Formula & Space group & System & Theory & Remark & Result \\
\hline
O vacancy with one extra H atom near the interface between (001)-oriented bixbyite In2O3 and an amorphous Al2O3 overlayer & - & located in bixbyite-type In2O3 at a distance of 2.4 Å from interface 1 & r2SCAN & one site in one model; not checked against measurements & energy released on binding a free H atom, with the defect in charge state +1 both before and after 3.03 eV; energy gain on capture of a neutral H atom from vacuum (Fermi level at the CBM of In2O3 in the bixbyite structure, positive if exothermic) 2.64 eV \\
the transition state of the gas-phase protolysis AlH(CH3)2 + N2H4 → AlH(NH2NH)(CH3) + CH4 & - & singlet path & ωB97X-D3(BJ) & - & magnitude of ν_imag 1495 cm^-1; Al···H separation in the additional bonding contact between the reactants 1.79 Å; Mayer bond order (MBO) of the additional Al–H bond linking the reactants 0.18; total Hirshfeld charge of the reactant 1 fragment -0.02 e \\
NaCl-type AlN with 16.7% Ca and 16.7% Si substitution on the cation sublattice & - & fully relaxed Al32Ca8Si8N48 supercell, one special quasi-random structure & LDA & not checked against measurements & lattice constant a 4.173 Å \\
c-[CH(SiI)CHCHCHCH] adsorbed on NbSi2(10-12) with Si termination & - & - & rev-vdW-DF2 & - & adsorbate Si–C bond length 1.95 Å; max. C-C bond length (adsorbate) 1.55 Å \\
ordered Ga0.125Al0.875N & Cm & W_i, ordered alloy, chemical potentials referenced to the elemental phases & HSE06 & a lower state may be missing; a hybrid suits this metal reservoir poorly; not checked against measurements & formation energy at the VBM for charge state 0 11.37 eV; formation energy at the VBM for charge state -2 21.55 eV \\
Os2SrP2 & I4/mmm & after r2SCAN structural relaxation & r2SCAN & - & ρ₀λ product along a (constant mean free path approximation) 18.2 ×10⁻¹⁶ Ω m²; c-axis ρ₀λ figure of merit in the constant-mean-free-path approximation 25.4 ×10⁻¹⁶ Ω m²; ρ×λ figure of merit (constant mean free path, from the isotropic average of the conductivity tensor) 20.1 ×10⁻¹⁶ Ω m² \\
H at the Ir/TiN coincidence phase boundary with (111) planes facing each other and N-terminated TiN & - & A = 1.02 nm² per solute, coincidence lattice of 16:13 surface meshes, azimuthal rotation 13.9°, TiN strained by 0.8% and 0.8% & r2SCAN & this method missed its lab check; an idealized interface, with no sites tried inside the TiN & Rice-Wang change in work of separation per solute atom, solute on the TiN fracture surface (negative if embrittling) -1.13 eV; change in interfacial work of separation ΔW_sep per area, solute on the TiN side after fracture -0.18 J/m^2 \\
single Rh adatom at an A-type step on Rh(111) with 50% Ta in the edge row, at every other site & - & - & transition-state theory on PBEsol & the same calculation in r2SCAN+rVV10 missed its lab check on barriers; the added element's arrangement is assumed; the prefactor is assumed, and may be tenfold off & rate constant k(25 °C) per path for descent of the step by the exchange mechanism 29000 s⁻¹; rate constant k(100 °C) per path for descent of the step by the exchange mechanism 1.1e+06 s⁻¹; rate constant k(250 °C) per path for descent of the step by the exchange mechanism 7.1e+07 s⁻¹; rate constant k(400 °C) per path for descent of the step by the exchange mechanism 7.1e+08 s⁻¹ \\
Ga in place of one Si atom 0.6 Å below the Ni-terminated δ-Ni2Si(100) surface & - & axes b < a < c & r²SCAN+rVV10 on rescaled rev-vdW-DF2 geometries & the same calculation in rev-vdW-DF2 missed its lab check on pure metals & energy change on moving the impurity to this site from an equivalent site 3.5 Å below the surface -0.05 eV \\
clean TiN(100) surface & - & reaction Ru(EtCp)(dmpd) → Ru(EtCp)* + dmpd* (Ru(EtCp)(dmpd) = (2,4-dimethylpentadienyl)(ethylcyclopentadienyl)ruthenium) at a full inhibitor layer of aniline (bound by aniline → C6H6N* + ½ H2; 4.5 per nm²), less one molecule per cell,, A = 1.78 nm², P = 10 Pa & transition-state theory on r²SCAN+rVV10 & not checked against measurements; a structure isn't fully relaxed; from a constrained structure, not a true saddle; the inhibitors move aside, over an unknown barrier; with estimated vibrations & decadic logarithm of the reaction probability per incident molecule at 250 °C -40.3 \\
a shorted capacitor of polar (Pca21) HfO2 (001) between Pd(111) electrodes & - & 8 cation planes thick, fcc Pd strained to fit the film, abrupt single-domain model, polarization counted from cubic fluorite, planes counted from the interface that the polarization points away from & r²SCAN+rVV10 & not checked against measurements; the electrode is strained by up to 5.3%; an electrode reconstructed & N(E_F) in cation plane 7 0.0076 per eV per cation; N(E_F) in cation plane 8 0.047 per eV per cation \\
ring opening of adsorbed cyclo[CCHCHCHCHCH] to CHCHCHCHCHC* on Ni(111) & - & - & optB88-vdW//rev-vdW-DF2 & the same calculation in rev-vdW-DF2 missed its lab check & E_TS − E_IS, with the adsorbed reactant as initial state 0.72 eV \\